Computed values

r2SCAN molecular dynamics gives the recoil ejection of SiF from the surface of Si(110) with an on-top H monolayer (one per top Si) in which F replaces H at an areal density of 2.4 nm⁻² (kick along the outward normal to the group SiF as a whole, which has 3 Si-Si bonds to the surface and whose Si lies 1.31 Å below the highest atom, 1.25 nm² cell at 0 K, one trajectory after a recoil of 10.07 eV) a vertical displacement of SiF at 92.09 fs of 3.51 Å and a vertical displacement of SiF at 119.09 fs of 4.01 Å.